Simulation summary

Compound	Space group	System	Theory	Remark	Substitution energy [eV]
PtNiCuAl3	No. 156	Ag_Cu center, site fraction 1/6	MS-PBEl	doubtful: it includes the strain energy of another functional's geometry	0.62
In8P4As3Sb	No. 8	Cd_In center (site 7 of 8), site fraction 1/16	HSE	doubtful: it includes the strain energy of another functional's geometry	0.84
Ti5As2S	No. 55	Se_S center, site fraction 1/4	LAK	doubtful: it includes the strain energy of another functional's geometry	1.33
NbVMo2B4	No. 38	Al_B center (site 1 of 3), site fraction 1/12	r2SCAN+SOC	doubtful: it includes the strain energy of another functional's geometry	2.91
TaRuRhGa	No. 119	Ge_Ga center, site fraction 1/8	r²SCAN	-	0.60
trivanadium silicide (V3Si)	No. 5	Ga_Si center, site fraction 1/8	HSE	doubtful: the cells may differ in a second way, such as a distortion that only some of them made, so their differences needn't come from the stated change	1.42
Ag3Cu2	P4mm	Pt substituting for Cu (site 4 of 4), 1 in 16	PET-OMAD-S (machine-learned potential)	-	-0.60
MgCu2SiS3Se	No. 8	Te_S center (site 2 of 2), site fraction 1/12	r2SCAN+rVV10	-	1.52
A15 V3Pd	-	Ti_Pd center, site fraction 1/8	SevenNet-0 (machine-learned potential)	-	0.96
UGa3	No. 221	Cd_Ga center, site fraction 1/24	GGA-PBEsol	-	1.07
antiperovskite Ti3InN	-	Ca_In center, site fraction 1/8	r²SCAN	-	2.88
Sr2PdCu4Sb3	No. 21	As_Sb center (4-fold site), site fraction 1/9	r²SCAN	-	-0.04
ZrTi4	No. 12	W_Ti center, site fraction 1/24	GGA-PBEsol	-	0.53
Mn5Si3-type pentaniobium trisilicide	-	Co_Si center, site fraction 1/12	r²SCAN	-	1.79
Cu2HgSnTe4	I-42m	Mn substituting for Cu, 1 in 8	r²SCAN	-	-0.57
MgSc2In	No. 225	Ca_Mg center, site fraction 1/8	r²SCAN	-	1.01
WC-type NbN	P-6m2	Ge substituting for Nb, 1 in 18	r²SCAN	-	5.10
Ga2Al3P5	No. 119	Ge_P center (site 1 of 3), site fraction 1/25	r²SCAN	-	2.47
6R-TaSe2	R3m	Na substituting for Ta (site 1 of 2), 1 in 8	r2SCAN+rVV10	-	1.88
CrMnFeGa	No. 216	Cd_Mn center, site fraction 1/8	MACE-MPA-0 (machine-learned potential)	-	1.90
Cu2ZnAsS4	No. 121	Cl_S center, site fraction 1/16	r2SCAN+SOC	doubtful: it includes the strain energy of another functional's geometry	-1.10
Cs3PoSe	No. 174	S_Po center (site 2 of 2), site fraction 1/6	GGA-PBEsol	-	-0.16
orthorhombic yttrium monoaluminate	-	Ti_Al center, site fraction 1/8	GGA-PBEsol	-	1.07
RuRhCoAl3	No. 99	Ge_Al center (next to 4 Rh and 4 Ru), site fraction 1/12	OFR2	doubtful: it includes the strain energy of another functional's geometry	0.98